r²SCAN+rVV10 gives anatase TiO2 with 2 Te for Ti in 8 formula units (one quasi-random cell, stress-free, space group P-1) (remark: not checked against measurements) a ⟨Ti–X⟩ bond length of 1.920 angstrom, a minimum Ti bond distance d_min of 1.826 angstrom, an effective CN of Ti atoms of 5.4, a maximum atomic displacement of Ti relative to its ideal position of 0.59 angstrom, a ⟨Te–X⟩ bond length of 1.967 angstrom and a minimum Te bond distance d_min of 1.892 angstrom.
scalar-relativistic Hartree-Fock predicts that the isolated neutral Co–Sn diatomic system (most stable electronic state found, E = 0 for the dissociated atoms) (remark: not checked against measurements) has a pair interaction energy at an interatomic distance of 0.3 Å of 8489.8 eV, a pair interaction energy at an interatomic distance of 0.35 Å of 5725.2 eV, a pair interaction energy at an interatomic distance of 0.4 Å of 3994.9 eV, a pair interaction energy at an interatomic distance of 0.45 Å of 2886.5 eV, a pair interaction energy at an interatomic distance of 0.5 Å of 2085.5 eV and a pair interaction energy at an interatomic distance of 0.6 Å of 1105.6 eV.
r²SCAN on r²SCAN+rVV10 geometries gives a C atom (bonded to H, 2 C and Ru; one of 9 alike) of intact adsorbed RuCp2 on O-precovered Ru(0001) (0.25 ML, hcp sites, 2×2) (areal coverage of 0.99 per square nanometer) a ground-state q_Bader(C) of -0.11 e and a highest minus lowest initial-state C 1s core-level shift (CLS) among like atoms of 0.13 eV.
RPBE on rescaled r²SCAN geometries gives decohesion between adjacent (0001) planes in Zn (P6_3/mmc, #194) (cut across the 2.46 Å interlayer gap) (remark: not checked against measurements) a relaxed work of separation W_sep in the 1×1 surface cell (both surfaces combined) of 0.381 J/m^2, an unrelaxed cleavage energy (total for both faces) of 0.396 J/m^2 and a peak cohesive stress in unrelaxed cleavage, approximated by the stress at r2SCAN's peak-stress opening of 3.25 GPa.
transition-state theory on ωB97M-V//r²SCAN+rVV10 gives Hf(NO3)4 adsorbed on a full inhibitor layer of acetylacetone (enol) (bound by Hacac + NH2* → C5H7O2* + NH3; 3.4 per nm²) on amorphous Si3N4 with surface densities of 4.3 NH2 and 4.3 NH per nm² (1.16 nm² surface unit cell) (remark: not checked against measurements; one patch of a glass that a learned potential made; the slab has a lower form; with estimated vibrations) an Arrhenius activation energy Ea,des for desorption of the intact molecule, T = 250 °C of 1.53 eV, a log10 of the rate coefficient for molecular desorption in s⁻¹ at 150 °C of 2.3, a log10 of the rate coefficient for molecular desorption in s⁻¹ at 250 °C of 5.8 and a log10 of the rate coefficient for molecular desorption in s⁻¹ at 350 °C of 8.2.
RPBE gives a single zinc adatom on one pseudomorphic layer of Zn on Cu(100) (remark: the same calculation in r2SCAN+rVV10 missed its lab check on metal adatoms; the added element's arrangement is assumed) an adsorption energy relative to the free atom (negative = bound) of -0.294 eV.
r²SCAN on r²SCAN+rVV10 geometries predicts that a Ti atom (bonded to 4 O, and to 3 O of the surface) of intact adsorbed Ti(OiPr)4 on bare α-Al2O3 (0001) substrate (areal coverage of 0.73 per square nanometer) has a ground-state q_Bader(Ti) of 2.30 e.
r²SCAN+rVV10//rev-vdW-DF2 gives Cl loss from adsorbed CH3Cl to give CH3* and Cl* on β-Mo2N(001) with Mo/N termination (remark: the same calculation in rev-vdW-DF2 missed its lab check; may include the slab's own magnetism) a barrier height from the adsorbed reactant to the transition state of 0.29 eV and a transition-state energy relative to the gas-phase reactant of -0.56 eV.
r²SCAN+rVV10 predicts that rock salt Al0.67Sc0.33N with Mg on 2.08% of the cation sites and Hf on 2.08% of the cation sites (stress-free, one quasi-random Al30Sc16HfMgN48 cell) has an average effective coordination number of Al of 5.8, a mean interatomic distance from Al to its bonded neighbors of 2.075 angstrom, an average effective coordination number of Sc of 5.9, a mean interatomic distance from Sc to its bonded neighbors of 2.165 angstrom, an average effective coordination number of Mg of 5.9 and a mean interatomic distance from Mg to its bonded neighbors of 2.156 angstrom.
ωB97M-V//ωB97X-D3(BJ) predicts that gaseous InMe3(OH2) (name: aquatrimethylindium) (remark: not checked against measurements) has an IE_v of 8.70 eV, an adiabatic ionization energy (AIE) of 7.55 eV, an AEA (anion consists of loosely bound fragments) of 0.15 eV and a vertical detachment energy (VDE) of the anion as a loosely bound fragment complex of 1.36 eV.
DFT (PBEsol) predicts that wurtzite-structure AlN with 16.7% of its cation sites occupied by Gd ((0001)-oriented film at +1% biaxial strain, single Al40Gd8N48 special quasirandom structure) (remark: not checked against measurements) has a static dielectric constant perpendicular to c at fixed strain of 10.07 and a static relative permittivity εr along c at constant strain of 12.50.
HSE06 hybrid DFT gives Cr on the Ga site (Cr_Ga) in zinc blende GaAs (F-43m, #216) (remark: this method missed its lab check on levels) an emission bandwidth at 300 K for electron capture by a center of charge 0 of 0.22 eV.
r2SCAN meta-GGA predicts that an ordered alloy with Sc on 1 of 4 Al sites in AlN (P63mc) (wurtzite structure, neutral Al3ScN4 cell of symmetry P3m1, Sc fills whole (0001) planes, in shear on (10-10) along [-12-10], other stresses relaxed) (remark: not checked against measurements; earlier instabilities weren't tested) has a theoretical strength in shear τth (first local maximum of the Cauchy stress) of 13.9 GPa, an engineering shear strain at peak shear stress of 21 % and a relative change in theoretical shear strength compared with the undoped material of -30.3 %.
DD-RSH-CAM gives Si on the Al site (Si_Al) in Y3Al5O12 garnet (24d site, 4-fold O coordination, mean distance 1.77 Å) (remark: a further charge may be stable; this method missed its lab check) a highest stable charge q of 1 e and a lower limit of the stable charge states of 0.00 e.
ωB97M-V//ωB97X-D3(BJ) predicts that the reaction B2Br4(g) → 2 BBr2(g) (parent molecule: diboron tetrabromide) (remark: not checked against measurements) has a bond dissociation energy (BDE) at 0 K of 4.44 eV.
B2GP-PLYP-D3(BJ)//ωB97X-D3(BJ) predicts that the vapor-phase elimination of atomic F from SnFBr to give SnBr (remark: not checked against measurements) has a bond dissociation energy (BDE) at 0 K of 5.01 eV.